Computed values

[DFT-PBEsol] intermetallic WPd3Cu2 in P4/mmm, No. 123, Cr_{W}, sublattice concentration 1/4 (remark: doubtful): net spin magnetization integrated over the cell = 1.553 μ_B
[DFT-PBEsol] SrCa2Te3 (strontium calcium telluride) in Immm, No. 71: calculated direct band gap = 2.171 eV
[HSEsol] ZrPtSe4 (zirconium platinum selenide) in C2/m, No. 12, nanosheet, 2 monolayers: calculated direct band gap = 1.128 eV
[r2SCAN+rVV10] In3Ga2PAs4 in Cm: harmonic mean of the directional hole effective masses = 0.081 mₑ